Simulation summary

- amorphous InGaZnO4 of low density (5.24 g/cm³), O atom (neighbours Ga at 1.81 Å (which has 4 O), Ga at 1.89 Å (4 O), In at 2.18 Å (6 O); 2.69 Å from the defect) at an O vacancy (charge +1; the missing O was bonded to 2 Ga and 1 Zn; nearest metals Ga at 1.8 Å, Ga at 1.8 Å, Zn at 2.2 Å, Ga at 3.2 Å and In at 3.4 Å): r2SCAN (remark: a learned potential made the glass; this form is never the stable one in HSE06) net s spin on the atom (in its PAW sphere) 0.006 electrons, net p spin on the atom (in its PAW sphere) 0.059 electrons